Simulation summary

1. LiLaSn2 [P2_1/m, no. 11]: r2SCAN meta-GGA crystallographic density D_x 6.27 g cm⁻³, crystal binding energy relative to isolated atoms 3.72 eV atom⁻¹, N(E_F) 0.218 per eV per atom
2. Ti2NiN [Cmcm, no. 63]: r2SCAN meta-GGA crystallographic density D_x 6.03 g cm⁻³, signed distance to the hull of all other phases (positive above) 81 meV per atom, crystal binding energy relative to isolated atoms 5.85 eV atom⁻¹, N(E_F) 0.81 per eV per atom
3. YBr4O(ClO2) [Pc, no. 7]: r2SCAN meta-GGA crystallographic density D_x 3.74 g cm⁻³, signed distance to the hull of all other phases (positive above) 254 meV per atom, crystal binding energy relative to isolated atoms 3.04 eV atom⁻¹
4. β-MgH2 [Pa-3, no. 205]: r²SCAN+rVV10 crystallographic density D_x 1.60 g cm⁻³, signed distance to the hull of all other phases (positive above) 33 meV per atom, crystal binding energy relative to isolated atoms 2.41 eV atom⁻¹; vs experimental value: MgH2 (P42/mnm): cohesive energy 658.3 kJ/mol, or 2.274 eV per atom (298 K); MgH2 (β, rutile type, P42/mnm): density 1.42 g/cm³ (calculated from unit cell)